With r2SCAN, we obtain for the Ti₃MoC₄(011̄8) surface (#166) (Ti₃MoC₄ termination above Ti₃MoC₄) a Δz of surface Ti (positive away from the slab center) of -0.09 angstrom, a Δz of surface C (positive away from the slab center) of 0.03 angstrom and a Δz of surface Mo (positive away from the slab center) of -0.18 angstrom. With r2SCAN, we obtain for the Pt₃B(010) surface (#44) (Pt termination above PtB) a Δz of surface Pt (positive away from the slab center) of -0.10 angstrom. With r2SCAN, we obtain for the Mn₂Co₄GaSi(112̄0) surface (#166) (Mn₂Co₄GaSi termination above Mn₂Co₄GaSi) a Δz of surface Co (positive away from the slab center) of 0.04 angstrom, a Δz of surface Mn (positive away from the slab center) of 0.03 angstrom, a Δz of surface Si (positive away from the slab center) of -0.18 angstrom and a Δz of surface Ga (positive away from the slab center) of 0.02 angstrom. Calculations on the Sc₆FeTe₂(101̄0) surface (#189) (Sc termination above Te) with r2SCAN yield a Δz of surface Sc (positive away from the slab center) of -0.26 angstrom.